A substitutional Ge impurity at the Mo site in beta-zinc molybdate (substituted fraction x = 1/4) was studied in HSE06, where its substitution energy equals 5.46 eV. Within PBEsol, a substitutional N impurity at the S site (site 1 of 3) in a sheet of TaWS$_{3}$Se (substituted fraction x = 1/18) is found to have a substitution energy of 1.43 eV. A substitutional Na impurity at the Mg site (site 1 of 3) in Mg$_{3}$ZnO$_{4}$ in Cm (substituted fraction x = 1/12) was studied in r2SCAN+D3(BJ) (remark: doubtful: it includes the strain energy of another functional's geometry), where its substitution energy equals 4.87 eV. Al substituting for Sn in Cu2CdSnS3Se in Cm (1 in 4) was studied in LDA (remark: doubtful: it includes the strain energy of another functional's geometry), where its substitution energy equals -1.45 eV. Within AM05, a substitutional Au impurity at the Pd site (12-fold site) in Pd$_{5}$AgSi in P4/mmm (substituted fraction x = 1/20) (remark: doubtful: it includes the strain energy of another functional's geometry) is found to have a substitution energy of -0.17 eV. Within PBEsol, a substitutional Hf impurity at the Zr site (next to 4 Co and 3 Ni) in Zr$_{4}$CoNi$_{3}$ in Pmm2 (substituted fraction x = 1/16) is found to have a substitution energy of -0.07 eV. Ga substituting for Cu in La2CuO4 in Cmce (1 in 4) was studied in r2SCAN+SOC (remark: doubtful: it includes the strain energy of another functional's geometry), where its substitution energy equals -2.26 eV. Within PBEsol, a substitutional P impurity at the As site in Ca$_{2}$Rh$_{2}$As in P-1 (substituted fraction x = 1/6) is found to have a substitution energy of -0.48 eV. A substitutional Cl impurity at the N site (next to 6 Hf) in Hf$_{3}$ZrCN$_{2}$ in R3m (substituted fraction x = 1/8) was studied in optB88-vdW (remark: doubtful: it includes the strain energy of another functional's geometry), where its substitution energy equals 3.76 eV. Within PBEsol, a substitutional Ti impurity at the Sc site (12-fold site) in Sc$_{5}$Pd$_{4}$Si$_{6}$ in C2/m (substituted fraction x = 1/10) is found to have a substitution energy of 0.53 eV. Within r2SCAN+rVV10, a substitutional Cr impurity at the Si site in pyrite-type SiN$_{2}$ (substituted fraction x = 1/16) is found to have a substitution energy of 2.53 eV. Within LDA, a substitutional Hf impurity at the Nb site (6-fold site) in Ba$_{2}$Nb$_{2}$O$_{7}$ in Cmc2$_{1}$ (substituted fraction x = 1/8) (remark: doubtful: it includes the strain energy of another functional's geometry) is found to have a substitution energy of 0.45 eV. Within PBEsol, Ga substituting for B (4-fold site) in KB3H8 in Cmcm (1 in 12) is found to have a substitution energy of 1.10 eV. A substitutional Nb impurity at the Si site in cubic barium disilicide (substituted fraction x = 1/16) was studied in vdW-DF2 (remark: doubtful: it includes the strain energy of another functional's geometry), where its substitution energy equals 1.56 eV. A substitutional Pd impurity at the Rh site (8-fold site) in ScRh$_{4}$Ga$_{3}$ in R-3m (substituted fraction x = 1/16) was studied in r2SCAN, where its substitution energy equals 0.56 eV. A substitutional Ir impurity at the Sr site in cubic strontium titanate (substituted fraction x = 1/8) was studied in HSE06 (remark: doubtful: the cell's symmetry or starting geometry may have kept it from a lower structure), where its substitution energy equals 10.85 eV. Within OFR2, a substitutional Zr impurity at the Hf site in Hf$_{2}$NbPd$_{9}$ in P4/mmm (substituted fraction x = 1/4) (remark: doubtful: it includes the strain energy of another functional's geometry) is found to have a substitution energy of 0.23 eV. I substituting for Te in AuSbTe2 in Cmmm (1 in 16) was studied in PBEsol, where its substitution energy equals 0.22 eV. Within PBEsol, Sb substituting for Fe in Li2FeSiO4 in Pmn21 (1 in 4) is found to have a substitution energy of 1.72 eV. Within BEEF-vdW, a substitutional P impurity at the S site (site 2 of 3) in Sc$_{6}$SeS$_{5}$ in C2/m (substituted fraction x = 1/20) (remark: doubtful: it includes the strain energy of another functional's geometry) is found to have a substitution energy of 0.50 eV. Within HSE06, a substitutional Sc impurity at the Ta site in Ta$_{3}$W$_{2}$Mo$_{3}$ in R-3m (substituted fraction x = 1/12) is found to have a substitution energy of 1.78 eV. A substitutional N impurity at the C site (next to 4 Ta and 2 W) in Ta$_{2}$W$_{3}$TiC$_{6}$ in P4mm (substituted fraction x = 1/24) was studied in BEEF-vdW (remark: doubtful: it includes the strain energy of another functional's geometry), where its substitution energy equals -0.56 eV. A substitutional Bi impurity at the Sn site in ScPt$_{9}$Sn$_{2}$ in P4/mmm (substituted fraction x = 1/4) was studied in rVV10 (remark: doubtful: it includes the strain energy of another functional's geometry), where its substitution energy equals 1.45 eV. A substitutional Sc impurity at the Ti site in TiMo$_{3}$ in Fm-3m (substituted fraction x = 1/8) was studied in PET-MAD-S 1.6 (machine-learned potential), where its substitution energy equals 0.89 eV.